Simulation summary

| compound | case | method | remark | result |
|---|---|---|---|---|
| a Si dangling bond (backed by two Si and one O) with added F near the interface of SiO2 on Si(001) (model 3) | 0.8 Å into the Si from interface 2 | HSE06 | one site in one model; the site was built around H, so may be tight; a lower structure may be missing; not checked against measurements | passivation reaction energy (negative if exothermic) exchanging atoms with F2 molecules (Fermi level at mid-gap of Si) -4.86 eV; passivation reaction energy (negative if exothermic) from HF, releasing 1/2 H2 (Fermi level at mid-gap of Si) -1.95 eV |
| V_O + 2 F near the amorphous SiO2/amorphous InGaZnO4 interface, model 2 | within non-crystalline SiO2, 1.7 Å from interface no. 1 | r2SCAN | one site in one model; includes a wider rearrangement of the stack; not checked against measurements | passivation reaction energy (negative if exothermic) exchanging atoms with F2 molecules (Fermi level at mid-gap of amorphous InGaZnO4) -9.03 eV; passivation reaction energy (negative if exothermic) from 2 HF, releasing H2 (Fermi level at mid-gap of amorphous InGaZnO4) -3.40 eV |
| V_O + 2 F near the a-Al2O3/a-InGaZnO4 interface | within non-crystalline InGaZnO4, 6.6 Å from interface no. 2 | r2SCAN | one site in one model; a lower structure may be missing; not checked against measurements | passivation reaction energy (negative if exothermic) exchanging atoms with F2 molecules (Fermi level at mid-gap of amorphous InGaZnO4) -6.06 eV; passivation reaction energy (negative if exothermic) from 2 HF, releasing H2 (Fermi level at mid-gap of amorphous InGaZnO4) -0.42 eV |
| V_O + 2 F near the a-Al2O3/a-In3GaZn2O8 interface | within non-crystalline Al2O3, 0.4 Å from interface no. 1 | HSE06 | one site in one model; a lower structure may be missing; not checked against measurements | passivation reaction energy (negative if exothermic) exchanging atoms with F2 molecules (Fermi level at mid-gap of amorphous In3GaZn2O8) -4.05 eV; passivation reaction energy (negative if exothermic) from 2 HF, releasing H2 (Fermi level at mid-gap of amorphous In3GaZn2O8) 1.76 eV |
| vacant O site with 2 fluorine atoms introduced, located close to where amorphous Al2O3 meets the (001) face of bixbyite In2O3 | at a depth of 2.4 Å from interface 1 in bixbyite In2O3 | HSE06 | one site in one model; not checked against measurements | passivation reaction energy (negative if exothermic) exchanging atoms with F2 molecules (Fermi level at mid-gap of bixbyite In2O3) -4.63 eV; passivation reaction energy (negative if exothermic) from 2 HF, releasing H2 (Fermi level at mid-gap of bixbyite In2O3) 1.18 eV |
| O vacancy with added F near the interface of SiO2 on the polar faces of 4H-SiC | 0.9 Å into a-SiO2 from interface 1 (a-SiO2 on Si-face (0001) 4H-SiC) | HISS | one site in one model; not checked against measurements | passivation reaction energy (negative if exothermic) exchanging atoms with F2 molecules (Fermi level at mid-gap of 4H-SiC) -4.80 eV; passivation reaction energy (negative if exothermic) from HF, releasing 1/2 H2 (Fermi level at mid-gap of 4H-SiC) -1.76 eV |
| V_O + 2 F near the a-HfO2/a-InGa3Zn2O8 interface | within non-crystalline HfO2, 5.8 Å from interface no. 1 | r2SCAN | one site in one model; a lower structure may be missing; not checked against measurements | passivation reaction energy (negative if exothermic) exchanging atoms with F2 molecules (Fermi level at mid-gap of amorphous InGa3Zn2O8) -5.59 eV; passivation reaction energy (negative if exothermic) from 2 HF, releasing H2 (Fermi level at mid-gap of amorphous InGa3Zn2O8) 0.04 eV |
| V_O + 2 F near the a-HfO2/a-InGaZn4O7 interface | within non-crystalline InGaZn4O7, 2.7 Å from interface no. 1 | HSE06 | one site in one model; includes a wider rearrangement of the stack; a lower structure may be missing; not checked against measurements | passivation reaction energy (negative if exothermic) exchanging atoms with F2 molecules (Fermi level at mid-gap of amorphous InGaZn4O7) -4.80 eV; passivation reaction energy (negative if exothermic) from 2 HF, releasing H2 (Fermi level at mid-gap of amorphous InGaZn4O7) 1.01 eV |
| a Si dangling bond (backed by two Si and one O) with added F near the interface of La-doped HfO2/SiO2 on Si(001) | 0.5 Å into the Si from interface 1, the upper (001) face of Si against SiO2 | HSE06 | one site in one model; the site was built around H, so may be tight; a lower structure may be missing; not checked against measurements | passivation reaction energy (negative if exothermic) exchanging atoms with F2 molecules (Fermi level at mid-gap of Si) -5.39 eV; passivation reaction energy (negative if exothermic) from HF, releasing 1/2 H2 (Fermi level at mid-gap of Si) -2.49 eV |
| O vacancy with added F near the amorphous Al2O3/amorphous InGaZn4O7 interface | within non-crystalline InGaZn4O7, 2.2 Å from interface no. 1 | r2SCAN | one site in one model; a lower structure may be missing; not checked against measurements | passivation reaction energy (negative if exothermic) exchanging atoms with F2 molecules (Fermi level at mid-gap of amorphous InGaZn4O7) -4.81 eV; passivation reaction energy (negative if exothermic) from HF, releasing 1/2 H2 (Fermi level at mid-gap of amorphous InGaZn4O7) -1.99 eV |